{"formula": "W3TeF16", "sg": "P1", "case": "no spin", "xc": "r2SCAN+rVV10", "ΔHf [eV per atom]": -2.69}
{"formula": "Al1 Cl3 Li1 Nb2 Se4", "sg": "R3", "xc": "optB86b-vdW", "exfoliation energy normalised by in-plane area [meV/Å^2]": 12.1}
{"formula": "Cu3Be2Ga3Te8", "sg": "P-4", "xc": "r2SCAN+rVV10", "ΔHf [eV per atom]": -0.34}
{"formula": "AlVN2", "sg": "P63/mmc", "xc": "DD-RSH-CAM", "calculated band gap Eg [eV]": 1.18}
{"formula": "Gd16 Mn1 O40 Si7", "sg": "P1", "xc": "HSE", "calculated band gap with SOC [eV]": 2.93}
{"formula": "Ba1 H1 Lu1 O2", "sg": "P3221", "xc": "an estimate of Ce³⁺'s light (r2SCAN+U ΔSCF and a learned potential's force constants, scaled to measurement)", "estimated Ce³⁺ 5d→4f emission energy [eV]": 1.71}
{"formula": "Be4 P1 Pd5", "sg": "P4/mmm", "xc": "GGA-PBEsol", "ΔHf [eV per atom]": -0.56}
{"formula": "Ge1 K1 Na1 O5 Ti1", "sg": "Cmme", "xc": "HSE", "calculated band gap Eg [eV]": 5.13}
{"formula": "Co1 La1 Si3 (1 1 2)", "sg": "I4mm", "case": "without spin polarization", "xc": "r²SCAN", "surface formation energy [J/m^2]": 1.28}
{"formula": "Ga2 Pt3 Si4 (1 1 -1)", "sg": "C2/m", "xc": "RPA, on RPBE's structures", "RPA adsorption energy of H [eV]": -0.17, "CO adsorption energy E_ads calculated within the random-phase approximation (RPA) [eV]": -0.02, "E_ads(H) − E_ads(CO) (RPA) [eV]": -0.15}
{"formula": "Ge1 Nb2", "sg": "I4/mcm", "xc": "r²SCAN", "ΔHf [eV per atom]": -0.43}
{"formula": "Ag1 Hg1 Nb1", "sg": "Cmme", "xc": "r²SCAN", "mean atomic volume [Å³/atom]": 19.3}
{"formula": "O12 Sr7 Ta2", "sg": "P2/c", "xc": "r2SCANh", "total magnetic moment per atom [Bohr magnetons per atom]": 0.00}
{"formula": "O19 V7 Y1", "sg": "P63mc", "xc": "r²SCAN", "electronic part of the relative permittivity at the r²SCAN level": 3.07}
{"formula": "Sc4Hf3O12", "sg": "P1", "xc": "HSE", "calculated direct band gap [eV]": 6.06, "calculated band gap with SOC [eV]": 6.00}
{"formula": "ScVGe", "sg": "P4/nmm", "case": "(001) surface", "xc": "r²SCAN", "surface formation energy [J/m^2]": 1.08}
{"formula": "Bi3 Sb1 Te6", "sg": "R-3m", "xc": "r2SCAN+D4", "shear modulus G [GPa]": 17, "Young's modulus [GPa]": 43}
{"formula": "K2 Na13 (3 0 1)", "sg": "P42/mnm", "xc": "r²SCAN", "work function Φ [eV]": 2.54}
{"formula": "Mg7Zn3Ni5O15", "sg": "Imm2", "xc": "HSE", "calculated band gap Eg [eV]": 4.13}
{"formula": "NaAc5Se8", "sg": "I-4", "xc": "HSE", "calculated direct band gap [eV]": 2.76}
{"formula": "Lu2Cu2O5", "sg": "Pna21", "xc": "r2SCAN+U+rVV10", "shear modulus G [GPa]": 59, "Young's modulus [GPa]": 156}
{"formula": "Cs1 N36 Si18 Ti3 W6", "sg": "P-6m2", "xc": "r²SCAN", "bulk modulus [GPa]": 73}
{"formula": "Ba3 Pd4 Y1", "sg": "P21/m", "xc": "r²SCAN", "total magnetic moment per atom [Bohr magnetons per atom]": 0.00}
{"formula": "Hf1 V26 (2 1 1)", "sg": "Im-3m", "xc": "r²SCAN", "surface formation energy [J/m^2]": 2.58}